With DFT-r2SCAN, we obtain for interstitial O in amorphous Ga-Zn-O with an Ga/Zn atomic ratio of 2/1 (at a site where it rests at charge 0 as a peroxide ion, with O bonded to Ga at 1.89 Å, Zn at 2.10 Å, and O bonded to Ga at 1.95 Å, Zn at 2.16 Å, Zn at 2.22 Å) (remark: a learned potential made the glass; not checked against measurements, and a related check on crystals missed; a single hole may be bound too weakly; one site in one model; includes a lasting rearrangement of the glass) an effective correlation energy U_eff of -0.75 eV.
Calculations on N-doped amorphous In-Zn-O (one N_O, In:Zn = 1:1) (at an O site with original In–O bond lengths of 2.08, 2.12 and 2.15 Å) with HISS (remark: a learned potential made the glass; not checked against measurements, and a related check on crystals missed; a single hole may be bound too weakly; one site in one model; may include the glass's own relaxation; includes a lasting rearrangement of the glass) yield an effective correlation energy U_eff of 1.91 eV.
Calculations on N occupying the oxygen site in a-InGaZnO4 (3-fold O site, pre-defect distances 1.85/1.86 Å to Ga and 2.11 Å to Zn) with HSE06 (relaxed in HSE06) (remark: a learned potential made the glass; not checked against measurements, and a related check on crystals missed; one site in one model; includes a lasting rearrangement of the glass) yield an effective correlation energy U_eff of -0.23 eV.
With HISS, we obtain for V_O near the HfO2/Si(001) interface (depth 3.2 Å in a-HfO2 from interface 2, the lower face of Si(001), with 3 Hf nearest neighbours) (remark: one site in one model; not converged with the cell's size; a lower structure may be missing; the same calculation in HSE06 missed its lab check) a spacing of the (q/q−1) and (q+1/q) charge transition levels, U_eff = ε(q/q−1) − ε(q+1/q), at q = +1 of 0.84 eV.